Q: What does r²SCAN give for La2 P2 Pd1 in P6_3/mmc, #194?
A: The bare plasma frequency ωpl is 1.43 eV, the square root of the mean-square Fermi velocity is 2.94 ×10⁵ m/s, the interconnect figure of merit ρλ is 78.0 ×10⁻¹⁶ Ω m², the smallest principal plasma frequency is 0.82 eV, the maximum plasma frequency is 1.65 eV and the resistivity × MFP along the best axis is 61.4 ×10⁻¹⁶ Ω m².

Task: estimate the r²SCAN result for Al23 V4 in P6_3/mmc, #194.
Answer: theoretical bandgap 0.00 eV

Q: What does r2SCAN shifted to the HSE06 gap give for Ag1 O5 Sb1 Si1 in Pnna, #52?
A: The index of refraction for a-polarized light (589 nm) is 1.78, the index of refraction along b at a wavelength of 589 nm is 1.77 and the nc(589 nm) is 1.80.

Task: estimate the r²SCAN result for Ca3Th2UN6 in C2/m.
Answer: average volume of calcium atoms by Bader partitioning 12.9 Å3, average volume of thorium atoms by Bader partitioning 19.4 Å3, average volume of uranium atoms by Bader partitioning 16.6 Å3 and average volume of nitrogen atoms by Bader partitioning 16.5 Å3

Q: What does r²SCAN give for Cu4 P2 Sb1 Sr1 in P4/mmm, #123 (remark: metallic, and in good metals electrons carry most of the heat)?
A: The bulk modulus divided by modulus of rigidity is 1.98, the longitudinal sound velocity is 4.46 km/s, the transverse speed of sound is 2.45 km/s, the average sound velocity is 2.73 km/s, the ΘD is 312 K and the minimum phonon thermal conductivity is 0.76 W m-1 K-1.

Q: What does r2SCAN+rVV10 give for Ba1 Pd1 Sb1 in I4_1md, #109?
A: The shear modulus of elasticity is 24.9 GPa, the Young's modulus is 65.7 GPa, the transverse contraction ratio is 0.32, the volumetric mass density is 6.94 g/cm^3, the bulk modulus −V(∂P/∂V) is 59.5 GPa and the universal anisotropy is 0.09.

Task: estimate the r2SCAN+U shifted to the HSE06 gap result for Mn1 O6 Pd1 Y2 in P2_1/c, #14.
Answer: refractive index along c* at a wavelength of 589 nm 4.07, index of refraction for a-polarized light (589 nm) 5.03 and index of refraction along b at a wavelength of 589 nm 5.30

Q: What does r²SCAN give for Ir1 Ni3 V1 in Cm, #8?
A: The atomic volume is 11.7 A^3/atom.

Task: estimate the r²SCAN result for As3 C3 Mo2 V4 in C2/c, #15.
Answer: per-atom electron population of the occupied As(4s) states 1.6, occupied As 4s band center relative to the Fermi level -12.10 eV, per-atom electron population of the occupied As(4p) states 3.6 and occupied As 4p band center relative to the Fermi level -4.38 eV

Task: estimate the r²SCAN result for Al1 O6 Pt1 Sr2 in P-1, #2.
Answer: CIELAB lightness 41, a* coordinate in CIELAB color space -1, CIELAB b* -5 and chroma C* 5

Q: What does r²SCAN give for Ba5 Sr1 in Cmmm, #65?
A: The μ_Sr is -0.04 Bohr magnetons.

Q: What does r²SCAN give for YGeSe in I4/mmm?
A: The atomic volume is 22.6 A^3/atom.

Q: What does r²SCAN give for elpasolite Cs2NaBiF6 in Fm-3m, #225?
A: The main component Vzz of the EFG tensor at Cs is 0.00 ×10²¹ V/m², the main component Vzz of the EFG tensor at Na is 0.00 ×10²¹ V/m², the main component Vzz of the EFG tensor at Bi is 0.00 ×10²¹ V/m², the main component Vzz of the EFG tensor at F is 4.56 ×10²¹ V/m² and the quadrupole asymmetry parameter for fluorine is 0.00.

Task: estimate the r2SCAN+U result for Al1 Co1 O6 Y2 in P2_1/c, #14.
Answer: CBM effective mass 3.70 m_e

Q: What does r²SCAN give for Ge2 Pt3 Sr1 in P6/mmm, #191?
A: The theoretical E_gap with SO coupling is 0.00 eV.

Q: What does r²SCAN give for MgZn2CrN4 in Pmn21?
A: The n-type DOS effective mass is 4.4 m_e, the effective conduction band density of states (300 K) is 2.3e+20 cm^-3, the ΔE to next CB is 0.00 eV, the hole effective mass is 1.3 m_e, the effective hole mass for density of states calculations is 1.3 m_e and the hole effective density of states (Nv) at 300 K is 3.6e+19 cm^-3.

Q: What does r²SCAN give for BaGa12Ge4 in Im-3?
A: The ε′(633 nm) is -9.7 and the absorptive part ε2 of the complex permittivity for 633 nm light is 27.

Task: estimate the r2SCAN+rVV10 result for C14H15BrO in P2_1, #4.
Answer: hole effective mass along the b axis 4.5 m_e and hole effective mass along the a axis 38 m_e

Q: What does r²SCAN give for Eu2 O5 Pd1 Sr1 in P4/mbm, #127?
A: The atomic volume is 14.1 A^3/atom.

Q: What does r²SCAN give for Ag5 Cu1 Zn2 in Amm2, #38?
A: The absorption cross section per particle volume (C_abs/V) for a small sphere immersed in water, 400 to 700 nm is 25 μm²/μm³ and the absorption cross section per particle volume (C_abs/V) for a small sphere immersed in water, 700 to 1350 nm is 1.1 μm²/μm³.

Q: What does r2SCAN+U shifted to the HSE06 gap give for Mg14NiFeO16 in Pmmm?
A: The static refractive index n(0) is 1.76, the ion-clamped dielectric constant is 3.09, the index of refraction at 589 nm is 1.78, the birefringence in the long-wavelength limit is 0.020, the Δn at 589 nm is 0.026 and the Abbe number (νd) is 47.

Task: estimate the r2SCAN+rVV10 result for Au3 Ba2 Bi4 In1 in P-4m2, #115.
Answer: stiffness matrix element C11 66.4 GPa, stiffness matrix element C12 52.8 GPa, stiffness matrix element C13 49.6 GPa, stiffness matrix element C33 70.8 GPa, stiffness matrix element C44 17.8 GPa and stiffness matrix element C66 13.4 GPa

Task: estimate the HSE result for Li4 Mo1 O5 in P-1, #2.
Answer: theoretical bandgap 4.20 eV

Q: What does r²SCAN give for Ta4NiRh in I422?
A: The imaginary part of the dielectric constant due to interband transitions at 3 eV is 18 and the imaginary part of the dielectric constant due to interband transitions at 5 eV is 12.